Simulation summary

ordered Ga₀.₂₅Al₀.₇₅Se (space group I4̄2m) by DFT (PBEsol) => electronic density of states near the Fermi level (within about 0.2 eV) 0.090 states/eV per atom
RhCuAl2 (space group P4/mmm) by DFT (r2SCAN) => electronic density of states near the Fermi level (within about 0.2 eV) 0.281 states/eV per atom, average v_F 7.393 10⁵ m/s
Ba₂FeNbO₆ (space group P4/mmm) by DFT (PBEsol) (remark: not the ground state) => electronic density of states near the Fermi level (within about 0.2 eV) 0.261 states/eV per atom, spin polarization P close to the Fermi level -42.75 %, maximum spin magnetic moment on a single atom 3.314 Bohr magnetons
Ge₇C (space group P4̄3m) by DFT (PBEsol) => electronic density of states near the Fermi level (within about 0.2 eV) 0.096 states/eV per atom